First-principles data

Li4TbDy3Te8 (R-3m, rhombohedral) | r2SCAN+rVV10 | hole effective mass mh* in the (001) plane 0.97 mₑ | mh* along c 0.31 mₑ
MnSnTeO6 (P321, trigonal) | r2SCAN+U | hole effective mass mh* in the (001) plane 5.0 mₑ | mh* along c 23 mₑ
Ba3TiTa4O15 (Pc) | r²SCAN | effective mass of holes in the a direction 1.1 mₑ | mh* along c 36 mₑ
C19H15O2P (P-1, triclinic) | r2SCAN+rVV10 | hole effective mass at 2° from the a axis 2.1 mₑ | hole effective mass at 18° from the c axis 16 mₑ
Tl2ThCl6 (P21/c) | r2SCAN+rVV10 | effective mass of holes at 3° to the ab-plane normal 0.92 mₑ | hole effective mass at 3° from the a axis 2.3 mₑ | hole effective mass along [010] 9.9 mₑ
C18H4F10N2O (P1) | r2SCAN+rVV10 | effective hole mass along a direction tilted 6° from the normal to the b–c plane 7.0 mₑ
PdTiTeO6 (P-31c) | r²SCAN | hole effective mass mh* in the (001) plane 4.1 mₑ | mh* along c 12 mₑ
Hg2SnF6 (P-1, triclinic) | r2SCAN+rVV10 | hole effective mass at 14° from the a axis 2.5 mₑ | hole effective mass at 23° from the c axis 4.0 mₑ | hole mass 18° off the (010) normal 14 mₑ
CuC2N8·H2O (C2/c) | r²SCAN | hole effective mass at 15° from the c axis 6.0 mₑ | hole effective mass along [010] 7.1 mₑ | effective hole mass along a direction tilted 15° from the normal to the b–c plane 12 mₑ
C12H14N2S6 (P-1, triclinic) | r2SCAN+rVV10 | effective mass of holes at an angle of 14° to [110] 1.6 mₑ | effective mass of holes at an angle of 15° to [1−10] 6.0 mₑ
Li2CaMoCl8 (P-1, triclinic) | r2SCAN+U+rVV10 | effective hole mass along a direction tilted 5° from the normal to the b–c plane 9.6 mₑ | effective hole mass along a direction 4 degrees from the crystallographic b axis 39 mₑ
C14H15NO6 (P-1) | r2SCAN+rVV10 | effective mass of holes at an angle of 19° to [011] 25 mₑ
Cs2Th(NO3)6 (P2_1/c, monoclinic) | r²SCAN | hole effective mass along [010] 38 mₑ | hole effective mass at 2° from the c axis 47 mₑ
CrPSeS3 (C2/m, monoclinic) | r2SCAN+rVV10 | [101] hole mass 2.2 mₑ | hole effective mass along [010] 2.6 mₑ | hole effective mass at 28° from the c axis 34 mₑ
KTl2Cl3 (Immm, orthorhombic) | r2SCAN+rVV10 | hole effective mass along [010] 0.42 mₑ | effective mass of holes in the a direction 1.7 mₑ | mh* along c 2.3 mₑ
C12H24MnN6O8 (P-1, triclinic) | r2SCAN+rVV10 | effective mass of holes in the a direction 1.5 mₑ